Calculated properties

Calculations on TlSc2AsS2 (P-3m1) with r²SCAN yield an atomic volume of 22.5 Å³ per atom.
Calculations on CsPd2Si2 (I4/mmm) with GGA-PBE yield an atomic volume of 25.7 Å³ per atom.